formula, symmetry, system, method, remark, formation energy [eV]
GaAl3O6, R3, "neutral O vacancy (site 1 of 2), 40-atom cell, from the pure elements", revPBE, doubtful: it includes the strain energy of another functional's geometry, 5.98
InGaAl2Sb4, Pmm2, "neutral Sb vacancy (next to 2 Al and 2 In), 32-atom cell, from the pure elements", MACE-MPA-0+D3(BJ) (machine-learned potential), -, 1.96
Ti2CN, "P4/mmm, No. 123", "neutral N_C, vs. pure elements, 32 atoms/cell", PBE, -, -1.60
B20 ruthenium monosilicide, -, "neutral Si_Ru, 32-atom supercell, Si-rich conditions", PBE, doubtful: it includes the strain energy of another functional's geometry, 0.83
Rh2CoNiAl4, P4/mmm, "neutral Al-on-Co antisite, 32-atom cell, from the pure elements", PBEsol, -, 1.49
WTaS2Se2, "P-6m2, No. 187", "neutral Vac_Se, vs. pure elements, 24 atoms/cell", PET-OMat-S (machine-learned potential), doubtful: it includes the strain energy of another functional's geometry, 2.14
Al3GaP2Sb2, "P-4m2, No. 115", "neutral P_Al (next to 2 P and 2 Sb), vs. pure elements, 32 atoms/cell", PBE, -, 2.08
GaP, R-3m, "neutral Ga-on-P antisite, 28-atom cell, Ga-rich", PET-OMat-S (machine-learned potential), -, 0.96